{"compound": "monoclinic zirconia", "space_group": "P21/c, No. 14", "system": "Mg–Ta complex (Mg_Zr–Ta_Zr), charge -2, spin 1/2, about C1 symmetry, nucleus: Zr with 7 O at 1.98 to 2.37 Å, 3.87 Å from the atom with the most spin", "method": "PBEsol on HSE06 geometries", "remark": "hardly checked against measurements for such a metal; the isotropic part is numerically unsure by about 3 MHz; the isotropic part lacks core polarization", "⁹¹Zr Fermi contact term A_iso [MHz]": 7.90}